First-principles data

Calculations on the reaction [C4H10N]* + MoO2Cl2 → Cl* + [C4H10N]MoO2Cl* at a full inhibitor layer of butylamine (bound by BuNH2 → C4H10N* + ½ H2; 5.9 per nm²) on bare Mo(110) (1.54 nm² cell, gas at 10 Pa) with transition-state theory on rev-vdW-DF2//r2SCAN+rVV10 (remark: not checked against measurements; from a constrained structure, not a true saddle; other bonds change too; the adsorbed precursor is ionized, so this holds only at about one per cell; the top may be a constrained point on the way into the layer; with estimated vibrations) yield a log10 of the site-normalized net reaction rate in s⁻¹ at 250 °C, with competing channels neglected of -21.8, a log10 of the site-normalized net reaction rate in s⁻¹ at 400 °C, with competing channels neglected of -17.0 and a log10 of the site-normalized net reaction rate in s⁻¹ at 550 °C, with competing channels neglected of -14.0. With transition-state theory on HSE06-D3(BJ)//r2SCAN+rVV10, we obtain for the reaction N-H* + Mo(NtBu)2(NMe2)2 → N-Mo(NtBu)2(NMe2)* + HNMe2 (Mo(NtBu)2(NMe2)2 = bis(tert-butylimido)bis(dimethylamido)molybdenum) at a full inhibitor layer of acetic acid (bound by AcOH + NH2* → C2H3O2* + NH3; 4.3 per nm²) on amorphous Si3N4 with 4.3×10¹⁴ cm⁻² NH2 and 4.3×10¹⁴ cm⁻² NH (10 Pa gas pressure, 1.16 nm² cell) (remark: not checked against measurements; an unconfirmed saddle; crowded by its periodic images; its edge-sharing tetrahedra may be unusually reactive; one patch of a glass that a learned potential made; the slab has a lower form; with estimated vibrations) a log10 of the site-normalized net reaction rate in s⁻¹ at 150 °C, with competing channels neglected of -22.4, a log10 of the site-normalized net reaction rate in s⁻¹ at 250 °C, with competing channels neglected of -19.2 and a log10 of the site-normalized net reaction rate in s⁻¹ at 350 °C, with competing channels neglected of -16.9.